DFT results

1. orthorhombic K₂LiCuO₂ (space group Fmmm): HSE06 hybrid DFT calculated VBM–CBM gap 2.90 eV
2. cubic rhodium(III) oxide (Rh₂O₃) (space group Ia3̄): r2SCAN meta-GGA calculated VBM–CBM gap 0.56 eV; vs observed: Rh2O3 (I, R-3c): band gap 1.4 eV
3. tetragonal barium bismuth tantalate (BaBi₂Ta₂O₉) (space group I4/mmm): HSE06 hybrid DFT calculated VBM–CBM gap 3.42 eV
4. orthorhombic Rb₂Ni₃S₄ (space group Fmmm): HSE06 hybrid DFT calculated VBM–CBM gap 2.25 eV